DFT results

elementary step MoO2Br2* → MoO2Br* + Br* on Br-covered Mo(110) with 3.6 preadsorbed Br atoms per nm², 1.12 nm² cell / optB88-vdW//rev-vdW-DF2 (remark: the same calculation in rev-vdW-DF2 missed its lab check on clean surfaces' barriers; the saddle has no imaginary mode on a rigid slab; the layer rearranges into a higher form than its reference, and a lower one may exist) / transition-state energy referenced to the vapor-phase reactant -4.50 eV / ΔΔE_TS (covered − clean, each vs. gas phase) 0.62 eV